Simulation summary

| Compound | Space group | Case | Theory | Remark | Result |
|---|---|---|---|---|---|
| isolated neutral Cr–Ge atom pair | - | lowest electronic state found, head-on collision, by centre-of-mass energy | scalar-relativistic CCSD(T) | not checked against measurements | closest-approach distance at 1000 eV 0.535 Å; closest-approach distance at 3000 eV 0.3779 Å |
| NbBr5 + Si2H6 → NbHBr4 + SiH3SiH2Br (gas-phase ligand exchange) | - | - | ωB97X-D3(BJ) | - | activation entropy ΔS‡ at 298 K and 1 bar for the singlet pathway from isolated reactants -165.4 J/(mol K); zero-point energy of the singlet transition state relative to the separated reactants 5.5 kJ/mol |
| non-crystalline InGaZnO4 | - | In atom (with a share of the trapped electrons; neighbours O at 2.20, 2.25, 2.26 and 2.35 Å; nearest metal Zn at 2.76 Å; 1.75 Å from the defect) at an O vacancy (charge 0; the missing O was bonded to 1 In, 1 Ga and 1 Zn; nearest metals In at 1.8 Å, Zn at 1.9 Å, Ga at 2.3 Å, In at 2.9 Å and In at 3.5 Å) | DFT-r2SCAN | a learned potential made the glass | Δn_s in the atomic sphere relative to the same atom without the defect 0.17 |
| quartz (silicon dioxide) | #154 | Zr-H pair (Zr_Si–H_i), charge -1, atom: Zr with 1 H at 1.92 Å and 4 O at 1.96 to 2.00 Å, part of the defect | PBEsol ΔSCF on r2SCAN geometries | such values missed their lab check, which had only other elements | Zr 3d BE shift referenced to the zirconium-on-silicon defect with charge 0 -1.71 eV |